With DFT-PBEsol, we obtain for Ni2Pd in C2/c ((010) biaxial strain, ε = +0.8%) a mean atomic volume of 12 Å3/atom. Calculations on Al3Ta3C5 in P63/mmc with BLYP yield an electronic density of states near the Fermi level (within about 0.4 eV) of 0.261 states/eV per atom. Calculations on NiCoGe4 in R-3m (uniaxially strained by +1% along [0001]) with PW91 yield an electronic density of states near the Fermi level (within about 0.2 eV) of 0.338 states/eV per atom. With DFT-PBEsol, we obtain for SnSi5 in P21/m ((001) biaxial strain, ε = +1%) a mean atomic volume of 22 Å3/atom. Calculations on AlGa5P6 in P3m1 with DFT-PBEsol (remark: doubtful) yield a conduction-band effective mass of 0.32 m_0. With PBE+D3, we obtain for Mg3CdO4 in P4mm (remark: doubtful) an electronic density of states near the Fermi level (within about 0.2 eV) of 0.027 states/eV per atom. Calculations on Ga2InYO6 in Cm (uniaxially strained by +1.2% along [100]) with DFT-PBE yield a mean atomic volume of 13 Å3/atom. Calculations on a 2D form of NbCrSe4 (under an in-plane biaxial strain of +2.4%) with revPBE (remark: doubtful) yield an electron work function of 5.6 eV. Calculations on Sn2GePb in Pmm2 with SevenNet-0 (machine-learned potential) yield a bulk elastic modulus of 35 GPa. Calculations on W2MoO9 in Cmmm with HSE06@PBE yield a computed E_gap of 1.9 eV. Calculations on Co4NbTi in Pmma (biaxially strained by +2.4% in the (010) plane, cell otherwise fixed) with DFT-PBEsol (remark: doubtful) yield a magnetization M of 0.3 μB per atom. Calculations on Al3Ga2As5 in I-4m2 with hybrid DFT (HSE06) yield a computed E_gap of 1.8 eV.